DFT results

Q: What does PBEsol on HSE06 geometries give for a Si-site vacancy (V_Si) in zinc-blende Si₀.₅Ge₀.₅ (F4̄3m) (an ordered alloy, charge -3, spin 1/2, about C2v symmetry, nucleus: Si with 4 Ge at 2.40 to 2.43 Å, 2.43 Å from the atom with the most spin, mean of 4 alike)?
A: The net spin on the atom (in its Voronoi cell) is 0.022 electrons.